An In atom (with a share of the trapped electrons; neighbours O at 2.02, 2.03 and 2.12 Å; nearest metal Ga at 2.80 Å; 1.83 Å from the defect) at an O vacancy (charge 0; the missing O was bonded to 2 In and 1 Ga; nearest metals In at 1.7 Å, Ga at 1.7 Å, In at 1.8 Å, Zn at 3.4 Å and In at 3.8 Å) in low-density non-crystalline InGaZnO4 (mass density 4.75 g/cm³) was studied in r2SCAN ΔSCF (remark: not checked against measurements; a learned potential made the glass), where its core-level In 3d binding-energy shift (relative to its element's mean in the defect-free film) equals -0.01 eV. Within r2SCAN ΔSCF, a hydrogen interstitial defect paired with substitutional indium on the tin site in cassiterite (SnO2) (charge 0, atom: In with 6 O at 2.09 to 2.29 Å, part of the defect) (remark: such values missed their lab check, which had only other elements) is found to have a core-level In 3d binding-energy shift (relative to In on Sn's site at charge -1) of 0.65 eV, an initial-state part of the In 3d shift (relative to In on Sn's site at charge -1) of 0.66 eV and a final-state (screening) part of the In 3d shift (relative to In on Sn's site at charge -1) of -0.01 eV. Within HSE06 ΔSCF on r2SCAN geometries, an In atom (neighbours O at 2.00, 2.06, 2.14, 2.16 and 2.40 Å; nearest metal In at 3.04 Å; 2.34 Å from the defect) at an O vacancy (charge +2; the missing O was bonded to 1 In, 1 Ga and 2 Zn; nearest metals In at 2.3 Å, Zn at 2.4 Å, Zn at 2.5 Å, Ga at 3.1 Å and Zn at 3.2 Å) in amorphous multicomponent oxide with In, Ga and Zn cations in a mole ratio of 4:1:1 (remark: not checked against measurements; a learned potential made the glass; includes a lasting rearrangement of the glass; without the cell's charged background, about 0.2 eV higher per unit of positive charge) is found to have a core-level In 3d binding-energy shift (relative to its element's mean in the defect-free film) of 0.21 eV. Within HSE06 ΔSCF on r2SCAN geometries, an In atom (with a share of the trapped electrons; neighbours O at 2.07, 2.15 and 2.27 Å; nearest metal Ga at 2.70 Å; 2.58 Å from the defect) at interstitial H (charge -1; as a hydroxyl; nearest metals In at 2.6 Å, Ga at 2.6 Å, In at 2.6 Å, Ga at 2.9 Å and Ga at 3.3 Å) in amorphous multicomponent oxide with In, Ga and Zn cations in a mole ratio of 1:2:1 (remark: not checked against measurements; a learned potential made the glass; metals trap two of the electrons, and in HSE06 such forms are almost never as stable as charge +1; includes a lasting rearrangement of the glass; without the cell's charged background, about 0.2 eV higher per unit of positive charge) is found to have a core-level In 3d binding-energy shift (relative to its element's mean in the defect-free film) of 0.05 eV. Within HSE06 ΔSCF, an In atom (bonded to 5 O at 2.04 to 2.27 Å; 2.3 Å from the defect's centre; 3.4 Å into the amorphous InGa3Zn2O8 from the interface) at an O vacancy (charge +2; 4.1 Å into the amorphous InGa3Zn2O8 from the interface) in a stack of a-HfO2-coated a-InGa3Zn2O8 (remark: atoms' shifts narrowly missed their lab check; one small model of the interface; includes a wider rearrangement of the stack; atoms move off their sites) is found to have a core-level In 3d binding-energy shift (relative to the same atom without the defect) of 1.10 eV. An In atom (neighbours O at 2.08, 2.09, 2.13, 2.18 and 2.20 Å; nearest metal Ga at 2.88 Å; 2.38 Å from the defect) at an O vacancy (charge +2; the missing O was bonded to 1 In and 2 Ga; nearest metals Ga at 2.0 Å, In at 2.4 Å, Ga at 2.5 Å, Ga at 3.4 Å and Ga at 3.7 Å) in amorphous In-Ga oxide (In:Ga = 1:5) was studied in LAK ΔSCF on r2SCAN geometries (remark: not checked against measurements; a learned potential made the glass; the structure isn't a minimum in HSE06; includes a lasting rearrangement of the glass; without the cell's charged background, about 0.2 eV higher per unit of positive charge), where its core-level In 3d binding-energy shift (relative to its element's mean in the defect-free film) equals 0.62 eV. Within LAK ΔSCF on r2SCAN geometries, an In atom (with a share of the trapped electrons; neighbours O at 2.18, 2.22, 2.28 and 2.28 Å; nearest metal Zn at 2.94 Å; 2.71 Å from the defect) at interstitial H (charge -1; as a hydroxyl; nearest metals Zn at 2.4 Å, Zn at 2.4 Å, Zn at 2.6 Å, Zn at 2.7 Å and In at 2.7 Å) in amorphous multicomponent oxide with In, Ga and Zn cations in a mole ratio of 1:3:6 (remark: not checked against measurements; a learned potential made the glass; it may ionize in a larger cell; metals trap two of the electrons, and in HSE06 such forms are almost never as stable as charge +1; without the cell's charged background, about 0.2 eV higher per unit of positive charge) is found to have a core-level In 3d binding-energy shift (relative to its element's mean in the defect-free film) of -0.76 eV. Interstitial oxygen paired with a hydrogen interstitial defect in cubic In2O3 (charge -1, atom: In with 6 O at 2.03 to 2.22 Å, 4.2 Å from the defect) was studied in PBEsol ΔSCF on r2SCAN geometries (remark: such values missed their lab check, which had only other elements), where its core-level In 3d binding-energy shift (relative to the same site in the perfect crystal) equals -0.48 eV and its core-level In 3d binding-energy shift (relative to the mean over In's sites in the perfect crystal) equals -0.51 eV. The metal atom (of those within 4 Å) whose 1s level changes most at interstitial H (charge +1) in amorphous In-Ga-Zn oxide (In:Ga:Zn = 1:1:4) was studied in LAK ΔSCF on r2SCAN geometries (remark: not checked against measurements; a learned potential made the glass; without the cell's charged background, about 0.2 eV higher per unit of positive charge; most sites include a lasting rearrangement of the glass), where its core-level In 3d binding-energy shift (relative to its element's mean in the defect-free film, mean over 4 sites where that is In) equals 0.45 eV, its core-level In 3d binding-energy shift (relative to its element's mean in the defect-free film, lowest of 4 sites where that is In) equals 0.11 eV and its core-level In 3d binding-energy shift (relative to its element's mean in the defect-free film, highest of 4 sites where that is In) equals 0.77 eV. Within LAK ΔSCF on r2SCAN geometries, an In atom (with a share of the trapped electrons; neighbours O at 2.11, 2.19 and 2.33 Å; nearest metal Ga at 2.99 Å; 2.05 Å from the defect) at an O vacancy holding one H (charge -1; as H on metal; the missing O was bonded to 2 In and 1 Ga; nearest metals Ga at 1.8 Å, In at 1.8 Å, In at 2.0 Å, Ga at 3.2 Å and Ga at 3.2 Å) in amorphous multicomponent oxide with In, Ga and Zn cations in a mole ratio of 1:3:2 (remark: not checked against measurements; a learned potential made the glass; it may ionize in a larger cell; metals trap two of the electrons, and in HSE06 such forms are almost never as stable as charge +1; without the cell's charged background, about 0.2 eV higher per unit of positive charge) is found to have a core-level In 3d binding-energy shift (relative to its element's mean in the defect-free film) of -0.95 eV. An In atom (neighbours O at 2.05, 2.13, 2.14 and 2.34 Å; H at 1.77 Å; nearest metal Ga at 3.16 Å; 1.77 Å from the defect) at an O vacancy holding two H (charge 0; as two H on metals; the missing O was bonded to 3 In; nearest metals In at 2.0 Å, In at 2.2 Å, In at 2.3 Å, Ga at 3.0 Å and Zn at 3.1 Å) in amorphous multicomponent oxide with In, Ga and Zn cations in a mole ratio of 4:2:3 was studied in LAK ΔSCF on r2SCAN geometries (remark: not checked against measurements; a learned potential made the glass), where its core-level In 3d binding-energy shift (relative to its element's mean in the defect-free film) equals 0.08 eV. Within HSE06 ΔSCF on r2SCAN geometries, an In atom (neighbours O at 2.07, 2.10, 2.12, 2.26 and 2.36 Å; H at 1.87 Å; nearest metal Ga at 3.04 Å; 1.87 Å from the defect) at interstitial H (charge -1; as H on metal; nearest metals In at 1.9 Å, In at 2.0 Å, In at 2.4 Å, Ga at 2.7 Å and Ga at 3.2 Å) in amorphous In-Ga oxide (In:Ga = 2:1) (remark: not checked against measurements; a learned potential made the glass; usually not the lowest form at this charge; without the cell's charged background, about 0.2 eV higher per unit of positive charge) is found to have a core-level In 3d binding-energy shift (relative to its element's mean in the defect-free film) of -0.38 eV.